DFT results

compound & space group & functional & formation energy [eV/atom] \\
\hline
AcCuSi3 & I4mm & PBEsol & -0.45 \\